monoclinic Ag2F9 (space group P2/m) by PBE -> magnetic moment 0.00 μB per atom
Ca2RhOsO6 (space group P21/c) by r2SCAN (remark: the magnetic order is undecided) -> magnetic moment 0.30 μB per atom
cubic PmPt6Bi (space group Fm-3m) by r2SCAN (remark: 4f moments left out) -> magnetic moment 0.00 μB per atom
tetragonal Li9Ti2Ag7 (space group P4mm) by r2SCAN -> magnetic moment 0.00 μB per atom
monoclinic RbLuHfO4 (space group P2_1/m) by HSE06 -> magnetic moment 0.00 μB per atom
cubic Sc2NiAs (space group Fm-3m) by r2SCAN -> magnetic moment 0.07 μB per atom
trigonal LuHfN2Cl (space group P3m1) by r2SCAN+rVV10 -> magnetic moment 0.00 μB per atom
rhombohedral Li2WSiO6 (space group R3) by r2SCAN -> magnetic moment 0.00 μB per atom